Computed values

## initially bare monoclinic ZrO2(-111), then modified (O replaced by 2 F: 0.8 per nm²), recoil ejection of F from the surface, kick along the outward normal to the F atom, which has 2 F-Zr bonds to the surface and lies 0.18 Å below the highest atom, 1.33 nm² cell at 0 K
r2SCAN molecular dynamics results
remark: not checked against measurements
estimated residual outward kinetic energy of F after escape, for a recoil energy of 8.645 eV: 0.52 eV
estimated residual outward kinetic energy of F after escape, for a recoil energy of 10.39 eV: 2.33 eV

## Si(111), with one Cl on each top Si atom, then modified (Cl replaced by F: 7.8 per nm²), recoil ejection of F from the surface, kick along the outward normal to the F atom, which has 1 F-Si bond to the surface and is outermost, 1.15 nm² cell at 0 K
r2SCAN molecular dynamics results
remark: not checked against measurements
estimated residual outward kinetic energy of F after escape, for a recoil energy of 6.741 eV: 0.08 eV
estimated residual outward kinetic energy of F after escape, for a recoil energy of 8.312 eV: 2.02 eV